First-principles data

ωB97M-V//PBE0-D3(BJ) gives the gas-phase reaction ZnCl(OMe) → ZnHCl + HCHO (remark: not checked against measurements) a ΔH(298 K) of reaction of 94.9 kJ/mol, a reaction free energy at 298 K and 1 bar of 55 kJ/mol, a reaction free energy at 500 K and 1 bar of 26 kJ/mol and a reaction free energy at 700 K and 1 bar of -2 kJ/mol.

PW6B95-D3(BJ)//ωB97X-D3(BJ) gives the bimolecular gas-phase abstraction step CH3 + AlH(CH3)2 → CH4 + AlH(CH2)(CH3) a molar reaction enthalpy ΔrH at T = 298 K of -30.4 kJ/mol.